Computed values

Q: What does r2SCAN meta-GGA give for PdNi2S4 [#65] (at p = 3 GPa) (remark: without LO-TO splitting)?
A: The maximum zone-center phonon frequency (no LO-TO splitting) is 333 cm^-1.

Q: What does r2SCAN meta-GGA give for AlInCaTe4 [#125] (remark: doubtful)?
A: The static dielectric constant κ is 14.

Q: What does CAM-B3LYP give for MnBeZn2O4 [I-42m]?
A: The volume is 11 Å^3/atom.

Q: What does PET-MAD-S 1.6 (machine-learned potential) give for Al2Pd2MgBa [#164]?
A: The formation energy is -0.7 eV/atom.

Q: What does HSE06 hybrid DFT give for HfSn2O6 [P-31m]?
A: The softest optical mode frequency at q = 0 (negative if unstable) is 107.8 cm^-1.

Q: What does GGA-PBEsol give for Nb4TaTiN6 [#187]?
A: The N(E) within ~0.4 eV of EF is 0.280 states/eV per atom, the polycrystalline shear modulus in the Voigt-Reuss-Hill approximation is 200.5 GPa, the Hill-averaged Young's modulus is 501.8 GPa, the elastic stiffness constant C11 is 619.3 GPa, the elastic stiffness constant C12 is 216.7 GPa and the elastic stiffness constant C13 is 171.6 GPa.

Q: What does SOGGA11-X give for CaSe2 [#15]?
A: The volume is 27 Å^3/atom.

Task: estimate the SevenNet-0 (machine-learned potential) result for ordered PbGe0.5Si3.5 [#160] (remark: doubtful: it relaxed to a cell whose proportions differ from the given one's by over 8%).
Answer: volume 25 Å^3/atom